Simulation summary

Q: What does PBEsol give for Ga3Al4Sb7 [R3m]?
A: The v_t (polycrystal) is 2.499 km/s and the Debye temperature from elastic wave velocities is 269.5 K.

Task: estimate the HSE06 result for Ir4Sb3AsTe4 [Cm].
Answer: v_t (polycrystal) 2.784 km/s and Debye temperature from elastic wave velocities 327.4 K

Q: What does PBEsol give for Ni4Ag4Ge [I4/mmm]?
A: The v_t (polycrystal) is 2.046 km/s and the Debye temperature from elastic wave velocities is 287.2 K.

Task: estimate the PBEsol result for Al5P4As [I-4].
Answer: v_t (polycrystal) 4.093 km/s and Debye temperature from elastic wave velocities 492.6 K

Task: estimate the PET-OMat-S (machine-learned potential) result for Pd5PtCu2 [I4/mmm].
Answer: v_t (polycrystal) 2.086 km/s and Debye temperature from elastic wave velocities 286.9 K

Q: What does PET-OMAD-S (machine-learned potential) give for NaLi3H4 [Pm-3m]?
A: The v_t (polycrystal) is 4.665 km/s and the Debye temperature from elastic wave velocities is 724.8 K.

Task: estimate the PBEsol result for Y2Se3 [C2/c].
Answer: v_t (polycrystal) 2.393 km/s and Debye temperature from elastic wave velocities 261.1 K

Task: estimate the PBEsol result for LiY2O3H [Immm].
Answer: v_t (polycrystal) 4.456 km/s and Debye temperature from elastic wave velocities 678.2 K

Q: What does PBEsol give for InGa5AlP7 [R3m]?
A: The v_t (polycrystal) is 3.442 km/s and the Debye temperature from elastic wave velocities is 413.4 K.

Task: estimate the MACE-MPA-0+D3(BJ) (machine-learned potential) result for Zn3CdO2S2 [C2].
Answer: v_t (polycrystal) 2.281 km/s and Debye temperature from elastic wave velocities 301.4 K

Task: estimate the PBEsol result for Li3BrICl [Cc].
Answer: v_t (polycrystal) 1.466 km/s and Debye temperature from elastic wave velocities 167.9 K

Task: estimate the HSE03 result for KRb3Cl4F4 [Amm2].
Answer: v_t (polycrystal) 1.580 km/s and Debye temperature from elastic wave velocities 180.3 K

Q: What does PBEsol give for ScTaN2O [Ima2]?
A: The v_t (polycrystal) is 3.807 km/s and the Debye temperature from elastic wave velocities is 560.2 K.

Q: What does HISS give for GaTaO4 [Cmmm]?
A: The v_t (polycrystal) is 3.839 km/s and the Debye temperature from elastic wave velocities is 577.9 K.

Q: What does PBEsol give for CsBr [R3m]?
A: The v_t (polycrystal) is 1.167 km/s and the Debye temperature from elastic wave velocities is 108.2 K.
As measured, CsBr (CsCl structure, Pm-3m) has a transverse speed of sound of 1.393 km/s (polycrystal, derived from elastic constants and density, VRH average). As measured, CsBr (Pm-3m) has a Debye temperature of 145 K (single crystal).

Task: estimate the PBEsol result for Cs2CaBrClI2 [Immm].
Answer: v_t (polycrystal) 1.304 km/s and Debye temperature from elastic wave velocities 125.8 K